Q: What does HSE06 give for V3Rh2Pt [P4/mmm]?
A: The density of states within about 0.2 eV of the Fermi level is 0.721 states/eV per atom.

Task: estimate the PET-OMAD-S (machine-learned potential) result for KAl6 [Pm-3m].
Answer: lowest optical phonon at the zone centre (negative if imaginary) -30.89 cm⁻¹